DFT results

2H-tungsten(IV) sulfide, Ir replacing W (IrW) by hybrid DFT (HSE06) -> zero-phonon line for electron capture in charge state 0 0.87 eV, reorganization energy for electron capture by the q = 0 defect 0.16 eV, mean phonon energy ħω for electron capture at q = 0 19 meV, lower bound on the HR factor for electron capture at charge 0 8.1, classical barrier height Eb for radiationless electron capture at defect charge 0 0.81 eV, emission maximum assuming radiative electron capture by a center of charge 0 0.71 eV
zinc-blende AlP (space group F-43m), interstitial B by r²SCAN with HSE06 band edges (remark: a lower state may be missing) -> zero-phonon line for electron capture in charge state +2 1.60 eV, reorganization energy for electron capture by the q = +2 defect 0.68 eV, FWHM at 300 K of the luminescence from electron capture by a centre of charge +2 0.46 eV
diamond cubic elemental silicon (space group Fd-3m), substitutional Br (BrSi) by r²SCAN with HSE06 band edges (remark: a charge may not be stable) -> zero-phonon line for electron capture in charge state +2 0.89 eV, reorganization energy for electron capture by the q = +2 defect 0.05 eV, FWHM at 300 K of the luminescence from electron capture by a centre of charge +2 0.12 eV
baddeleyite-type hafnium(IV) oxide, B replacing Hf (BHf) by DD-RSH-CAM (remark: this method missed its lab check on levels) -> zero-phonon line for electron capture in charge state 0 5.06 eV, reorganization energy for electron capture by the q = 0 defect 1.61 eV, mean phonon energy ħω for electron capture at q = 0 59 meV, lower bound on the HR factor for electron capture at charge 0 27.3, classical barrier height Eb for radiationless electron capture at defect charge 0 1.86 eV, emission maximum assuming radiative electron capture by a center of charge 0 3.46 eV
wurtzite aluminium nitride (space group P6_3mc), K replacing Al (KAl) by DD-RSH-CAM -> zero-phonon line for electron capture in charge state -1 3.56 eV, reorganization energy for electron capture by the q = -1 defect 0.95 eV, mean phonon energy ħω for electron capture at q = -1 75 meV, lower bound on the HR factor for electron capture at charge -1 12.6, classical barrier height Eb for radiationless electron capture at defect charge -1 1.80 eV, emission maximum assuming radiative electron capture by a center of charge -1 2.62 eV
B-diniobium pentoxide, C interstitial (C(i)) by hybrid DFT (HSE06) (remark: a lower state may be missing; this method missed its lab check on levels) -> ZPL energy for hole capture by the +3 charge state 3.40 eV, relaxation energy for hole capture in charge state +3 1.04 eV, average vibrational quantum for hole capture by a center of charge +3 89 meV, Huang–Rhys factor (lower bound) for hole capture in the +3 charge state 11.7, classical barrier for nonradiative hole capture in charge state +3 1.33 eV, peak emission energy Eem for hole capture at charge +3 (if radiative) 2.35 eV
zinc blende boron monophosphide, Mo interstitial (Mo(i)) by DD-RSH-CAM (remark: a lower state may be missing; this method missed its lab check on levels) -> zero-phonon line for electron capture in charge state +1 1.24 eV, reorganization energy for electron capture by the q = +1 defect 0.13 eV, mean phonon energy ħω for electron capture at q = +1 50 meV, lower bound on the HR factor for electron capture at charge +1 2.7, classical barrier height Eb for radiationless electron capture at defect charge +1 2.29 eV, emission maximum assuming radiative electron capture by a center of charge +1 1.11 eV
zinc blende gallium monoarsenide, Ru replacing Ga (RuGa) by hybrid DFT (HSE06) -> zero-phonon line for electron capture in charge state +1 0.77 eV
ordered Ge0.25Si0.75 (space group P-4m2), Co replacing Ge (CoGe), ordered alloy by r²SCAN with HSE06 band edges (remark: this method missed its lab check on levels) -> ZPL energy for hole capture by the -1 charge state 0.66 eV, relaxation energy for hole capture in charge state -1 0.13 eV, average vibrational quantum for hole capture by a center of charge -1 30 meV, Huang–Rhys factor (lower bound) for hole capture in the -1 charge state 4.4, classical barrier for nonradiative hole capture in charge state -1 0.55 eV, PL band width W(300 K) for hole capture by the -1 state 0.20 eV
Cu2O (space group Pn-3m), Bi on Cu's site by hybrid DFT (HSE06) -> zero-phonon line for electron capture in charge state +1 1.35 eV, reorganization energy for electron capture by the q = +1 defect 0.11 eV, mean phonon energy ħω for electron capture at q = +1 53 meV, classical barrier height Eb for radiationless electron capture at defect charge +1 3.36 eV, emission maximum assuming radiative electron capture by a center of charge +1 1.23 eV, FWHM at 300 K of the luminescence from electron capture by a centre of charge +1 0.21 eV
monoclinic zirconium(IV) oxide, B replacing Zr (BZr) by r²SCAN with HSE06 band edges + a polaron self-interaction correction (remark: this method missed its lab check on levels) -> zero-phonon line for electron capture in charge state 0 4.16 eV, reorganization energy for electron capture by the q = 0 defect 1.22 eV, mean phonon energy ħω for electron capture at q = 0 61 meV, lower bound on the HR factor for electron capture at charge 0 20.0, classical barrier height Eb for radiationless electron capture at defect charge 0 1.77 eV, FWHM at 300 K of the luminescence from electron capture by a centre of charge 0 0.71 eV
bixbyite scandium sesquioxide, Cl interstitial (Cl(i)) by DD-RSH-CAM (remark: a lower state may be missing; a charge may not be stable; this method missed its lab check on levels) -> zero-phonon line for electron capture in charge state 0 4.57 eV, reorganization energy for electron capture by the q = 0 defect 1.82 eV, mean phonon energy ħω for electron capture at q = 0 54 meV, lower bound on the HR factor for electron capture at charge 0 33.7, classical barrier height Eb for radiationless electron capture at defect charge 0 1.04 eV, emission maximum assuming radiative electron capture by a center of charge 0 2.75 eV